Calculated properties

formula & symmetry & case & lab value & functional & result \\
\hline
Ga$_{2}$MoTi$_{3}$ & P$\bar{3}$m1, no. 164 & (11$\bar{2}$0) facet & - & r²SCAN & surface energy 2.22 J/m2 \\
AlCd$_{2}$CuSe$_{4}$ & Cm, no. 8 & - & - & r²SCAN & formation energy -0.70 eV/atom \\
MnMg$_{3}$Te$_{4}$ & P$\bar{4}$m2, no. 115 & (114) facet & - & r²SCAN & surface energy 0.39 J/m2 \\
wurtzite-derived Zn$_{2}$PN$_{3}$ & - & - & - & r2SCAN+rVV10 & density 5.44 g/cm³; energy above competing phases -207 meV/atom; cohesive energy 4.15 eV/atom \\
CrB-type scandium monosilicide & - & - & - & the RPA on a reaction (on r2SCAN's orbitals) & energy given off on taking up H2 by the RPA 0.45 eV per molecule \\
C$_{11}$H$_{15}$BF$_{2}$ & P$\bar{1}$, no. 2 & (010) facet & - & r2SCAN+rVV10 & surface energy 0.15 J/m2 \\
SrCuSn2 & Cmcm & - & - & r²SCAN & shear modulus 29 GPa; Young's modulus 74 GPa \\
Ni$_{5}$SiO$_{10}$B$_{2}$ & Pnma, no. 62 & - & - & r2SCAN+U & largest atomic moment 1.69 μB; magnetisation 0.00 T; lead of parallel spins over the best other order -19 meV per magnetic atom \\
magnesium metaborate & Pbcn, no. 60 & - & - & HSE & calculated least direct gap 7.38 eV \\
CuLaSi & P6$_{3}$/mmc, no. 194 & - & - & r²SCAN & net magnetic moment 0.00 μB/atom \\
Mn$_{3}$Mo$_{3}$B$_{4}$ & Amm2, no. 38 & j: 0.95, double counting: fixed, bands: r2scan, kelvin: 600 & - & r2SCAN+DMFT at 600 K with J = 0.95 eV and a fixed double counting & magnetic ions' share of the states at the poorer edge of the gap by DMFT, taken as 0 if there is no gap or a wide band sets it 0.00 % \\
ordered Hg$_{0.25}$Cd$_{0.75}$Te & P$\bar{4}$3m, no. 215 & - & - & r2SCAN+rVV10 & volume 34.6 Å³/atom \\
Heusler SnMnCu$_{2}$ & - & - & ordered moment = 4.1 μB (Heusler, for Mn), saturation moment per atom = 1.02 μB (printed as average moment per Mn atom) & GGA-PBEsol & largest atomic moment 3.55 μB; magnetisation 0.77 T; size of the spin polarisation at Fermi level 32 %; lead of parallel spins over the best other order 78 meV per magnetic atom \\
Pd$_{2}$Ti & I4/mmm, no. 139 & (112) facet & - & r²SCAN & work function 4.09 eV \\
tetragonal double perovskite barium yttrium tantalate & - & (001) facet & - & r²SCAN & surface energy 1.14 J/m2 \\
Magnéli phase V$_{8}$O$_{15}$ & - & - & - & r2SCAN+U & shear modulus 102 GPa; Young's modulus 263 GPa \\
RhMg$_{2}$BaH$_{8}$ & P4$_{2}$/mmc, no. 131 & - & - & r²SCAN & mass that the first step gives off as H2 0.11 % \\
CaZn2 & P63/mmc & - & - & r²SCAN & net magnetic moment 0.00 μB/atom \\
rubidium cyanamide & C2/m, no. 12 & - & - & r²SCAN & density 3.39 g/cm³; energy above competing phases -286 meV/atom; cohesive energy 4.30 eV/atom \\
Cs4AsH & C2/c & - & - & HSE & calculated band gap 0.83 eV \\
RuSrO$_{4}$ & I4$_{1}$/a, no. 88 & bands: r2scan, kelvin: 600 & - & r2SCAN+DMFT on the frontier bands at 600 K & instantaneous local moment along one axis by DMFT on the frontier bands 1.99 μB \\
cadmium germanium diphosphide chalcopyrite & - & (103) facet & - & r²SCAN & surface energy 0.78 J/m2 \\
Al$_{3}$TiC$_{3}$ & P6$_{3}$/mmc, no. 194 & - & - & r²SCAN & bulk modulus 193 GPa \\
V3O5 & P2/c & - & - & r2SCAN+U & shear modulus 94 GPa; Young's modulus 245 GPa \\